First-principles data

formula  method  Rh-C distance in the transition state (breaking bond) [Å]  magnitude of the transition state's imaginary frequency (rigid slab) [cm-1]  net Bader charge on the adsorbate in the transition state [e]  zero-point correction to the forward barrier [eV]
Rh(CH2CHCH)* → Rh* + CH2CHCH* on the Rh(111) surface  rev-vdW-DF2  2.67  143  -0.25  -0.04